r²SCAN gives SrCu(SeO<sub>3</sub>)<sub>2</sub> in C2/c a root-mean-square displacement of selenium atoms along a at 298 K of 0.107 Å, a root-mean-square displacement of selenium atoms along b at 298 K of 0.091 Å, a 298 K rms displacement ⟨u_c²⟩^(1/2) of selenium atoms of 0.095 Å, a root-mean-square displacement of oxygen atoms along a at 298 K of 0.140 Å, a root-mean-square displacement of oxygen atoms along b at 298 K of 0.111 Å and a 298 K rms displacement ⟨u_c²⟩^(1/2) of oxygen atoms of 0.110 Å.

r2SCAN+rVV10 with HSE06 band edges gives a Nb atom occupying a Ti lattice site (Nb<sub>Ti</sub>) in ilmenite-type TiSnO<sub>3</sub> a (1+/0) donor level above the valence band of 1.20 eV, a (1+/0) donor level below the conduction band of 0.69 eV and a (0/1−) acceptor level below the conduction band of 0.45 eV.